Computed values

compound	system	theory	remark	result
(101) face of alpha-cristobalite SiO₂ with 2.4 O-bound trimethylsilyl groups and 2.4 OH groups per square nanometre	C atom (in a molecule with no bond to the surface; bonded to 2 H, O and C) of intact adsorbed BuOH, θ = 0.61 nm⁻²	HSE06 ΔSCF on r²SCAN+rVV10 geometries	not checked against measurements; one of several forms of this termination	core-level C 1s binding-energy shift (relative to C bonded to 2 H, O and C in gaseous BuOH) -1.08 eV
bare (1̄11) surface of monoclinic ZrO₂	Cl atom (in Cl2Si; bonded to Si; one of 2 alike) of the adsorbed product of the step SiCl3* → SiCl2* + Cl* (earlier: Si2Cl6 dissociates at its bond to SiCl3; SiCl3 = trichlorosilyl), θ = 0.75 nm⁻²	r²SCAN on r²SCAN+rVV10 geometries	the product may have lower forms	ground-state Bader charge of Cl -0.75 e; final-state Bader charge of Cl, including the core-hole charge 0.01 e; Bader electron gain ΔN of the adsorbate in response to core ionization (overestimates the transferred charge) 0.21; initial-state Cl 2p3/2 CLS range over like atoms (max − min) 0.09 eV
hydroxylated α-Al2O3(0001), with 15.3 bridging OH per nm²	band of the bend of OH bonded to two Al and Zn (mixed with the bend of OH bonded to two Al; the highest in wavenumber of 3 such; one mode per cell) at the reacting site after the step O-SiMe3* + ZnEt2 → O-ZnEt* + SiMe3Et (earlier: SiMe3(NMe2) binds at O-H and loses NMe2 as HNMe2), 1.4 nm² cell	r²SCAN+rVV10	not checked against measurements; the product may have lower forms	absolute IR intensity A per cell (E-field perpendicular to the surface) 0.2 km/mol
Ni/Si-terminated NiSi(010) with one Si atom 5.0 Å below the surface replaced by Hf	axis convention b < a < c	BEEF-vdW on rescaled rev-vdW-DF2 geometries	the same calculation in rev-vdW-DF2 missed its lab check on pure metals	substitution energy E_sub (Hf on the Si site, elemental solid reference states) 0.78 eV